First-principles data

VMoN2 (space group P6_3/mmc, #194), at the lattice parameters of MnMoN2 by AM05 → computed VBM–CBM gap 0.00 eV
BaBiS2Br (space group I4mm, #107) by GGA-PBEsol → volume per atom 31.4 Å³/atom